Simulation summary

compound	system	functional	remark	mean length of the bonds involved in the stretch [Å]
OH-terminated α-cristobalite SiO₂(101) with 4.9 single Si-OH groups per nm²	band of the antisymmetric Hf-Cl stretch of Cl bonded to Hf (one mode per cell) at the reacting site after the step Zr-O-H* + HfCl4 → Zr-O-HfCl3* + HCl (earlier: ZrCl4 binds at O-H and loses Cl as HCl, then H2O replaces the grafted group's Cl with OH, releasing HCl (three times)), 1.6 nm² cell	rev-vdW-DF2	the product may have lower forms	2.414